Computed values

[PBE0-D3(BJ)//ωB97X-D3(BJ)] gas-phase dissociative ionization e⁻ + WO2Me → WO2 + CH3⁺ + 2 e⁻ (remark: not checked against measurements): thermochemical threshold at 0 K = 13.43 eV
[r2SCAN-D4//ωB97X-D3(BJ)] non-resonant production of the fragment ion pair Co⁻ + C2H4⁺ by electron impact on gaseous Co(C2H4) (remark: not checked against measurements; a ground state's spin is unsure): thermochemical threshold at 0 K = 10.36 eV
[ωB97M-V//ωB97X-D3(BJ)] electron-induced dipolar dissociation of gaseous BH2F into F⁻ and BH2⁺ (remark: not checked against measurements): thermochemical threshold at 0 K = 12.14 eV
[CCSD(T)//ωB97X-D3(BJ)] gas-phase EI fragmentation SiFClBrI + e⁻ → [SiFClBr]⁺ + I + 2e⁻ (remark: not checked against measurements): thermochemical threshold at 0 K = 11.12 eV
[CCSD(T)//ωB97X-D3(BJ)] gas-phase dissociative electron attachment e⁻ + Nb(O)Me3 → NbMe3 + O⁻ (remark: not checked against measurements; some of this molecule's thresholds have a large triples correction): thermochemical threshold at 0 K = 6.85 eV
[r2SCAN-D4//ωB97X-D3(BJ)] dissociative electron attachment to gas-phase SbO producing Sb⁻ and O (remark: not checked against measurements): thermochemical threshold at 0 K = 3.17 eV
[B2GP-PLYP-D3(BJ)//ωB97X-D3(BJ)] electron ionization of gaseous AlH2(OH2) with neutral loss of AlH2 to leave H2O⁺ and 2 free electrons (remark: not checked against measurements): thermochemical threshold at 0 K = 13.06 eV
[r2SCAN-D4//ωB97X-D3(BJ)] H atom elimination from GeH2Br upon gas-phase electron capture to leave the GeHBr⁻ anion (remark: not checked against measurements): thermochemical threshold at 0 K = 0.52 eV
[PBE0-D3(BJ)//ωB97X-D3(BJ)] gas-phase dissociative electron attachment e⁻ + GaBr3(py) → GaBr2(py)⁻ (as loosely held pieces) + Br, py: pyridine (remark: not checked against measurements): thermochemical threshold at 0 K = 1.40 eV
[B2GP-PLYP-D3(BJ)//ωB97X-D3(BJ)] electron ionization of gaseous RuCl2(CO)4 with neutral loss of RuCl2(CO)3 to leave CO⁺ and 2 free electrons (remark: not checked against measurements): thermochemical threshold at 0 K = 15.24 eV
[ωB97M-V//ωB97X-D3(BJ)] the gas-phase dissociative electron attachment e⁻ + In(NMe2)2 → In(NMe2) + NMe2⁻ (remark: not checked against measurements): thermochemical threshold at 0 K = 0.12 eV
[r2SCAN-D4//ωB97X-D3(BJ)] electron-induced dipolar dissociation of gaseous SnOI2 into I⁻ and rearranged SnOI⁺ (remark: not checked against measurements): thermochemical threshold at 0 K = 6.62 eV
[ωB97M-V//ωB97X-D3(BJ)] gas-phase dissociative ionization e⁻ + SiH3CH2SiH2Me → CH3SiH2CH2SiH2⁺ (rearranged) + H + 2 e⁻, parent molecule: 1,3-disilabutane (remark: not checked against measurements): thermochemical threshold at 0 K = 10.09 eV
[PBE0-D3(BJ)//ωB97X-D3(BJ)] dissociative (e,2e) reaction of gas-phase MnI(CO)2 leading to neutral Mn(CO)2 and the I⁺ ion (remark: not checked against measurements; includes a large, rough spin-orbit shift): thermochemical threshold at 0 K = 13.31 eV
[PBE0-D3(BJ)//ωB97X-D3(BJ)] gas-phase dissociative ionization e⁻ + VO(OMe) → VO⁺ + OCH3 + 2 e⁻ (remark: not checked against measurements): thermochemical threshold at 0 K = 11.17 eV
[PBE0-D3(BJ)//ωB97X-D3(BJ)] gas-phase dissociative electron attachment e⁻ + ZrCl3(NHMe) → ZrCl3⁻ + NHMe (remark: not checked against measurements; a ground state's spin is unsure): thermochemical threshold at 0 K = 2.65 eV
[ωB97M-V//ωB97X-D3(BJ)] gas-phase ion-pair formation e⁻ + BCl3(thf) → BCl2(thf)⁺ + Cl⁻ + e⁻, thf: tetrahydrofuran (remark: not checked against measurements): thermochemical threshold at 0 K = 6.25 eV
[r2SCAN-D4//ωB97X-D3(BJ)] gas-phase ion-pair formation e⁻ + Ru(allyl)2(cod) → Ru(allyl)(cod)⁺ + allyl⁻ + e⁻, cod: 1,5-cyclooctadiene (remark: not checked against measurements): thermochemical threshold at 0 K = 8.02 eV
[PBE0-D3(BJ)//ωB97X-D3(BJ)] gas-phase ion-pair formation e⁻ + TiF4(NHMe2) → TiF4⁻ + HNMe2⁺ + e⁻ (remark: not checked against measurements): thermochemical threshold at 0 K = 7.39 eV
[B2GP-PLYP-D3(BJ)//ωB97X-D3(BJ)] gas-phase ion-pair formation e⁻ + CoMe(CO)4 → Co(CO)4⁺ + CH3⁻ + e⁻ (remark: not checked against measurements; the double hybrid and the other functionals disagree; a ground state's spin is unsure): thermochemical threshold at 0 K = 10.57 eV
[B2GP-PLYP-D3(BJ)//ωB97X-D3(BJ)] ion-pair production in the gas phase (e + NbCl5(CO) → CO⁺ + NbCl5⁻ + e) (remark: not checked against measurements): thermochemical threshold at 0 K = 11.33 eV
[CCSD(T)//ωB97X-D3(BJ)] the gas-phase dissociative electron attachment e⁻ + GeH2I2 → GeH2I + I⁻ (remark: not checked against measurements): thermochemical threshold at 0 K = -0.27 eV
[ωB97M-V//ωB97X-D3(BJ)] OH⁻ + GeF2(OH) fragmentation channel in DEA to gaseous GeF2(OH)2 (remark: not checked against measurements): thermochemical threshold at 0 K = 2.67 eV
[PBE0-D3(BJ)//ωB97X-D3(BJ)] electron-impact dissociative attachment of TaCl2Br gas forming TaCl2 and Br⁻ (remark: not checked against measurements; a ground state's spin is unsure): thermochemical threshold at 0 K = 0.80 eV
[ωB97M-V//ωB97X-D3(BJ)] electron-impact dissociative attachment of SnH(OH)3 gas forming Sn(OH)3 and H⁻ (remark: not checked against measurements): thermochemical threshold at 0 K = 2.28 eV
[ωB97M-V//ωB97X-D3(BJ)] the gas-phase dissociative ionization e⁻ + Ti(iPr)(OMe)3 → Ti(OMe)3⁺ + iPr + 2 e⁻ (remark: not checked against measurements): thermochemical threshold at 0 K = 8.78 eV
[B2GP-PLYP-D3(BJ)//ωB97X-D3(BJ)] electron-induced dipolar dissociation of gaseous TiF3Cl into Cl⁻ and TiF3⁺ (remark: not checked against measurements): thermochemical threshold at 0 K = 9.91 eV
[ωB97M-V//ωB97X-D3(BJ)] gas-phase dissociative ionization e⁻ + MgCpH → MgCp + H⁺ + 2 e⁻ (remark: not checked against measurements): thermochemical threshold at 0 K = 16.60 eV
[PBE0-D3(BJ)//ωB97X-D3(BJ)] the gas-phase dissociative ionization e⁻ + TiF2(NH3) → TiF(NH3) + F⁺ + 2 e⁻ (remark: not checked against measurements; a ground state's spin is unsure): thermochemical threshold at 0 K = 23.94 eV
[r2SCAN-D4//ωB97X-D3(BJ)] non-resonant production of the fragment ion pair Co⁻ + CO⁺ by electron impact on gaseous Co(CO) (remark: not checked against measurements): thermochemical threshold at 0 K = 14.52 eV
[ωB97M-V//ωB97X-D3(BJ)] gas-phase dissociative ionization e⁻ + SnMe3(NH2) → SnMe3 + NH2⁺ + 2 e⁻ (remark: not checked against measurements): thermochemical threshold at 0 K = 14.42 eV
[PBE0-D3(BJ)//ωB97X-D3(BJ)] dissociative (e,2e) reaction of gas-phase SeI4 leading to neutral SeI3 and the I⁺ ion (remark: not checked against measurements): thermochemical threshold at 0 K = 11.03 eV